First-principles data

Sr5Ge7 (space group P-62m) by DFT-r2SCAN → ⟨V_Bader⟩(Sr) 21.2 Å3, ⟨V_Bader⟩(Ge) 31.8 Å3
Na2SnO6H6 (space group R-3, #148) by r2SCAN+rVV10 → mean Bader charge on sodium atoms 0.88 e, mean Bader charge on tin atoms 2.58 e, mean Bader charge on oxygen atoms -1.30 e, mean Bader charge on hydrogen atoms 0.57 e